β-ZrF<sub>4</sub>(100) + 1 ZrF<sub>4</sub> unit, reaction Zr(CH3)2* + F* + Al(CH3)3(g) → Zr(CH3)3* + AlF(CH3)2(g) at the added Zr atom (originally bonded to 6 F), 1.54 nm² supercell by RPBE//r2SCAN+rVV10 (remark: not checked against measurements) => ΔE<sub>uptake</sub> of the ligand -0.56 eV
chlorinated (-111)-oriented slab of monoclinic HfO<sub>2</sub> with 9.2 × 10¹⁴ chlorine atoms per cm², reaction Hf(C2H5)* + Cl* + C2H6(g) → Hf(C2H5)2* + HCl(g) at a top Hf atom (originally bonded to 4 O and 3 Cl), 1.31 nm² supercell by HSE06-D3(BJ)//r2SCAN+rVV10 (remark: not checked against measurements; includes the strain of a crowded layer; may include a rearrangement of the surface) => ΔE<sub>uptake</sub> of the ligand 2.09 eV